With LAK, we obtain for tetragonal Sr$_{3}$HfZrO$_{7}$ (I4mm) (remark: doubtful: it includes the strain energy of another functional's geometry) an energy of formation of -3.56 eV/atom. Calculations on trigonal Cu$_{5}$Zn (P-3m1) with GGA-PBEsol yield a lattice constant a of 2.552 Å, a lattice constant c of 12.45 Å, a density of 9.063 g/cm³, a mean distance to the nearest neighbour of 2.527 Å, a shortest distance from Zn to its first shell of neighbours of 2.552 Å and a longest distance from Zn to its first shell of neighbours of 2.586 Å. With GGA-PBE, we obtain for trigonal Cd$_{3}$ZnSe$_{2}$Te$_{2}$ (P3m1) (-3% strain applied along the [0001] axis) a lowest optical phonon at the zone centre (negative if imaginary) of 21.88 cm⁻¹. Calculations on trigonal AlSc$_{2}$Ga$_{3}$N$_{6}$ (P3m1) with PET-MAD-S 1.6 (machine-learned potential) yield a lowest optical phonon at the zone centre (negative if imaginary) of 86.09 cm⁻¹. With r²SCAN, we obtain for rutile NbO$_{2}$ (under 6 GPa) a lattice constant a of 4.911 Å, a lattice constant c of 2.865 Å, a density of 6.005 g/cm³, a mean distance to the nearest neighbour of 1.988 Å, a shortest distance from Nb to its first shell of neighbours of 1.988 Å and a longest distance from Nb to its first shell of neighbours of 2.063 Å. When NbO2 (rutile type, P42/mnm) at ambient pressure is measured, a = 4.84, c = 2.99 Å (powder) and the density is 5.9 g/cm³. With GGA-PBE, we obtain for monoclinic La$_{2}$YAlO$_{6}$ (Pm) a mean electron mass of 0.55 m_e. Calculations on tetragonal ScVMnCo (P4mm) with GGA-PBEsol yield a mean Fermi velocity of 2.354 10⁵ m/s. With LAK, we obtain for CaF2-type CoSi$_{2}$ (remark: without LO-TO splitting) a top optical phonon of 356 cm-1. Calculations on tetragonal MgLa$_{2}$SiO$_{6}$ (P4/mmm) with r²SCAN yield a volume of 11.0 Å³/atom. With SevenNet-0 (machine-learned potential), we obtain for monoclinic CdZn$_{5}$S$_{3}$Se$_{3}$ (Cm) ((001) plane strained biaxially by -1%) a volume of 22.6 Å³/atom. With LDA, we obtain for tetragonal GaAl$_{2}$P$_{3}$ (I-4m2) ((100) plane strained biaxially by -2%) a volume of 19.6 Å³/atom. With MACE-MPA-0 (machine-learned potential), we obtain for orthorhombic CsCuCl$_{3}$ (C222$_{1}$) an energy of formation of -1.26 eV/atom. Calculations on Ga7AlN8 (Cm) (-1.5% uniaxial strain along [010]) with HSE06@PBE yield a theoretical band gap of 3.20 eV. Calculations on RuPtNi2Ge4 (Pm) (+0.75% biaxial strain in the (010) plane) with GGA-PBEsol yield a theoretical band gap of 0.00 eV. With GGA-PBEsol, we obtain for 2H-SiC (P63mc) (+2% biaxial strain in the (11-20) plane) an energy relative to the unstrained cell of 13.06 meV/atom and a mean in-plane stress, positive in tension of 10.48 GPa. Calculations on CuCrTaO4 (P4122) with PBE+U yield a volume of 13.5 Å³/atom.